{"compound": "KRbMg2Bi2", "space_group": "P4mm", "method": "GGA-PBEsol", "highest zone-centre vibration of the computed cell [cm⁻¹]": 246.4, "energy of mixing from RbMgBi and KMgBi in the P4/nmm structure [meV/atom]": 1.864}
{"compound": "MoSe4Ta", "space_group": "No. 187", "system": "in the unit cell of MoVSe4", "method": "HSE06+D3(BJ)", "remark": "without LO-TO splitting", "top optical phonon [cm⁻¹]": 372}
{"compound": "Lu2S2Se", "space_group": "No. 71", "method": "GGA-PBEsol", "volume [Å³ per atom]": 24.8}
{"compound": "PtS6Sn2", "space_group": "No. 164", "method": "r²SCAN", "remark": "doubtful: it includes the strain energy of another functional's geometry", "energy of formation [eV per atom]": -0.49}
{"compound": "Mg3La3Cu2AuZn3", "space_group": "Imm2", "method": "HSE", "volume [Å³ per atom]": 22.0}
{"compound": "Ba3Nb2O9Sr", "space_group": "No. 164", "system": "-4.5% biaxial (10-10) strain at constant perpendicular cell length", "method": "SevenNet-0 (machine-learned potential)", "lowest optical phonon at the zone centre (negative if imaginary) [cm⁻¹]": -127.1}
{"compound": "Cr2Hf", "space_group": "No. 227", "method": "MACE-MPA-0 (machine-learned potential)", "remark": "without LO-TO splitting", "top optical phonon [cm⁻¹]": 332}
{"compound": "FLaPbS2", "space_group": "No. 129", "method": "r²SCAN", "volume [Å³ per atom]": 24.3}
{"compound": "BeS2Se2Zn3", "space_group": "No. 160", "method": "PET-OMAD-S (machine-learned potential)", "remark": "without LO-TO splitting", "top optical phonon [cm⁻¹]": 578}
{"compound": "ordered In0.75Ga0.25P0.75As0.25", "space_group": "No. 6", "system": "under 2 GPa", "method": "GGA-PBEsol", "volume [Å³ per atom]": 23.9}
{"compound": "ordered Mg0.5Hg0.5BeTe2", "space_group": "No. 111", "method": "HSE", "volume [Å³ per atom]": 27.9}
{"compound": "Si8TaW3", "space_group": "No. 47", "method": "r²SCAN", "lattice constant a [Å]": 3.223, "lattice constant b [Å]": 6.447, "lattice constant c [Å]": 7.891, "density [g/cm³]": 9.693, "mean distance to the nearest neighbour [Å]": 2.614}